Mg2ScPd2 (space group P-3m1), (0001) surface, 11.0 Å film by rev-vdW-DF2 -> computed band gap 0.00 eV
Ce4Cu4O4Te3S (space group I4mm, no. 107) by SevenNet-0 (machine-learned potential) -> transverse speed of sound in a polycrystal 1.887 km/s, elastic Debye temperature 237.5 K
C15 NbCr2, Sn dopant on a Cr site (Sn_Cr), 1 in 16 by LAK -> density of states within about 0.4 eV of the Fermi level 0.840 states/eV per atom
Ta5Ni4P4 (space group P-1, no. 2), neutral missing Ta atom (V_Ta) (11-fold site), 26-atom cell by DFT-PBEsol -> density of states within about 0.4 eV of the Fermi level 0.499 states/eV per atom
MgVRu2 (space group P4/mmm, no. 123) by HSEsol -> density of states within about 0.4 eV of the Fermi level 0.522 states/eV per atom
Co2WSi2 (space group I4/mmm, no. 139) by BEEF-vdW -> density of states within about 0.4 eV of the Fermi level 0.718 states/eV per atom
In2Ga3AsSb4 (space group Imm2), (010) surface, 6.6 Å film by DFT-r2SCAN -> mean distance to the nearest neighbour 2.659 Å, distance between the film's outermost nuclei 5.083 Å, shortest distance between two atoms 2.540 Å
Mg2LaTaN4 (space group Pmn2_1, no. 31), As dopant on a N site (As_N) (site 1 of 3), 1 in 16 by DFT-HSE06 -> substitution energy 1.41 eV
Ga7PAs5Sb (space group Cm, no. 8) by DFT-HSE06 -> computed widest gap near the Fermi level 1.176 eV, computed gap between filled and empty levels 1.176 eV
CdCl2-type NiO2, nanosheet, 2 layers by HSE06+D3 -> electron affinity 6.80 eV
SiC (space group Cm, no. 8) by DFT-PBEsol -> shortest distance between two atoms 1.621 Å
ordered In0.5Al0.5P0.5Sb0.5 (space group Pmm2, no. 25), neutral Sb-on-P antisite (Sb_P) (site 2 of 3), 24-atom cell by DFT-r2SCAN -> mean outward shift of the defect site's first shell of neighbours 0.189 Å, largest shift of a host atom 0.213 Å